DFT results

cubic YSb (100)/cubic LaTe (100)
functional: r2SCAN+rVV10
work per unit area to separate the interface into two free surfaces: 1.40 J/m²
shortest distance across the interface: 3.15 Å
work function difference (YSb minus LaTe): 1.25 eV

tetragonal CrO2 (110)/W (110) [Im-3m], fit 2
functional: r2SCAN+rVV10
work per unit area to separate the interface into two free surfaces: 4.12 J/m²
shortest distance across the interface: 1.82 Å
work function difference (CrO2 minus W): 1.15 eV

tetragonal Sr4P2O (101)/cubic Li2Te (111)
functional: r2SCAN+rVV10
work per unit area to separate the interface into two free surfaces: 0.737 J/m²
shortest distance across the interface: 2.43 Å
dipole-induced potential shift at the interface: -0.455 eV

monoclinic La2SiO5 (010)/cubic ScPtSb (110)
functional: r2SCAN+rVV10
work per unit area to separate the interface into two free surfaces: 1.42 J/m²
shortest distance across the interface: 2.05 Å
dipole-induced potential shift at the interface: -2.06 eV

tetragonal TeO2 (100)/cubic MgS (100)
functional: r2SCAN+rVV10
work per unit area to separate the interface into two free surfaces: 0.358 J/m²
shortest distance across the interface: 1.99 Å
dipole-induced potential shift at the interface: -0.611 eV

hexagonal Hf2S (10-10)/cubic TlBr (110)
functional: r2SCAN+rVV10
remark: this method failed a lab check: work of separation
work per unit area to separate the interface into two free surfaces: 0.976 J/m²

Ru (0001) coating on Al2O3 (100) (β-gallia structure)
functional: r2SCAN+rVV10
remark: this method failed a lab check: a work of adhesion's change between two substrates
reversible work per unit area to separate the interface into two free surfaces: 0.730 J/m²
work of adhesion (lesser of the work of separation and twice the metal surface energy): 0.728 J/m²
Young's contact angle: 141 deg

cubic KCl (100)/cubic PbSe (100), fit 2
functional: r2SCAN+rVV10
work per unit area to separate the interface into two free surfaces: 0.255 J/m²
shortest distance across the interface: 3.21 Å
dipole-induced potential shift at the interface: -0.321 eV